DFT results

Task: estimate the r²SCAN+rVV10 result for the etch step (*O)3SiCl + Cl2(g) → (*O)2SiCl2 + *OCl (Cl2 breaking the Si-O back bond) on amorphous SiO2 with a surface OH density of 4.1 nm⁻² (reacting Si initially has nearest neighbors O at 1.61, 1.63 and 1.64 Å and Cl at 2.01 Å and loses its bond to the one at 1.64 Å, 1.45 nm² cell) (remark: one patch of a glass that a learned potential made; one site of one small amorphous model; the surface is metastable, as it has a lower form; charges from the smooth valence density).
Answer: total Bader charge of the atoms that came from the gas (with the products adsorbed) -0.50 e

Task: estimate the r²SCAN+rVV10 result for the etch step (*N)2(*NH)SiF + HCl(g) → (*N)2SiClF···*NH2 (HCl adding across the Si-N back bond (to *NH)) on β-Si3N4(0001) slab capped with 6.0 OH/nm² and 6.0 NH/nm² (computational cell spanning 1.50 nm² in the surface plane) (remark: the surface is metastable, as it has a lower form; charges from the smooth valence density).
Answer: total Bader charge of the atoms that came from the gas (with the products adsorbed) -0.22 e